{"formula": "Ba4ScSbTa2O12", "sg": "P4/mmm", "xc": "DFT-PBEsol", "E_form [eV atom⁻¹]": -2.9}
{"formula": "Tl4C2TeSe", "sg": "R3m", "xc": "DFT-PBEsol", "E_form [eV atom⁻¹]": 0.9}
{"formula": "Pb3Sn2Se5", "sg": "C2/m", "xc": "DFT-r2SCAN", "E_form [eV atom⁻¹]": -0.6}
{"formula": "Hf2CO", "sg": "R-3m", "xc": "DFT-r2SCAN", "remark": "doubtful: it includes the strain energy of another functional's geometry", "E_form [eV atom⁻¹]": -1.9}
{"formula": "WMoSi4", "sg": "C2/m", "xc": "DFT-PBE", "remark": "doubtful: it includes the strain energy of another functional's geometry", "E_form [eV atom⁻¹]": -0.4}
{"formula": "SnSi3Ge4", "sg": "P-43m", "xc": "PET-MAD-S 1.6 (machine-learned potential)", "E_form [eV atom⁻¹]": 0.1}
{"formula": "ScGa2Al3N6", "sg": "Cm", "xc": "PET-MAD-S 1.6 (machine-learned potential)", "E_form [eV atom⁻¹]": -1.3}
{"formula": "Cd4S3Se", "sg": "Cm", "xc": "PW91", "remark": "doubtful: it includes the strain energy of another functional's geometry", "E_form [eV atom⁻¹]": -0.7}
{"formula": "TiCo6Si2Ge4", "sg": "P-6m2", "xc": "DFT-PBEsol", "E_form [eV atom⁻¹]": -0.4}
{"formula": "RhPt3", "sg": "Pm-3m", "xc": "AM05", "remark": "doubtful: it includes the strain energy of another functional's geometry", "E_form [eV atom⁻¹]": 0.0}
{"formula": "Al4As3Sb", "sg": "Pmm2", "xc": "DFT-PBE", "E_form [eV atom⁻¹]": -0.4}
{"formula": "BaSrCd2As4O14", "sg": "P1", "xc": "DFT-PBE", "remark": "doubtful: it includes the strain energy of another functional's geometry", "E_form [eV atom⁻¹]": -1.6}
{"formula": "ScCd3", "sg": "P6_3/mmc", "xc": "optB86b-vdW", "remark": "doubtful: it includes the strain energy of another functional's geometry", "E_form [eV atom⁻¹]": -0.2}
{"formula": "MgZnSe2", "sg": "P6_3mc", "xc": "PET-OMAD-S (machine-learned potential)", "E_form [eV atom⁻¹]": -0.9}
{"formula": "InGa3Te4", "sg": "I-42m", "xc": "DFT (LDA)", "remark": "doubtful: it includes the strain energy of another functional's geometry", "E_form [eV atom⁻¹]": -0.1}
{"formula": "1T-TaS2", "sg": "P-3m1", "case": "sheet, 1 layer", "xc": "r²SCAN+D3(BJ)", "E_form [eV atom⁻¹]": -1.1}
{"formula": "Fe2TaVO8", "sg": "Amm2", "xc": "DFT-r2SCAN", "E_form [eV atom⁻¹]": -2.2}
{"formula": "Zr6FeS2", "sg": "P-62m", "xc": "LAK", "E_form [eV atom⁻¹]": -0.6}
{"formula": "InGaS3", "sg": "C2/m", "xc": "WC", "remark": "doubtful: it includes the strain energy of another functional's geometry", "E_form [eV atom⁻¹]": -0.6}
{"formula": "HfSSe", "sg": "P3m1", "case": "sheet, 1 layer", "xc": "DFT-r2SCAN", "remark": "doubtful: it includes the strain energy of another functional's geometry", "E_form [eV atom⁻¹]": -1.7}
{"formula": "SnGeSi5C5", "sg": "Cm", "xc": "optB88-vdW", "remark": "doubtful: it includes the strain energy of another functional's geometry", "E_form [eV atom⁻¹]": 0.6}
{"formula": "AlGa5N6", "sg": "P31m", "xc": "MACE-MPA-0+D3(BJ) (machine-learned potential)", "E_form [eV atom⁻¹]": -0.8}
{"formula": "FeNiTe2", "sg": "P-3m1", "xc": "MACE-MPA-0 (machine-learned potential)", "E_form [eV atom⁻¹]": -0.1}
{"formula": "PdSe", "sg": "P63/mmc", "xc": "r²SCAN+rVV10", "remark": "doubtful: it includes the strain energy of another functional's geometry", "E_form [eV atom⁻¹]": -0.3}